DFT results

Formula  Space group  Method  Result
PuAu2Zn3  No. 191  r²SCAN  average QTAIM charge of Pu 1.42 e; average QTAIM charge of Au -0.92 e; average QTAIM charge of Zn 0.14 e
Rb2KNpF8  I-4m2  r2SCAN+U  average QTAIM charge of Rb 0.92 e; average QTAIM charge of K 0.91 e; average QTAIM charge of Np 3.08 e; average QTAIM charge of F -0.73 e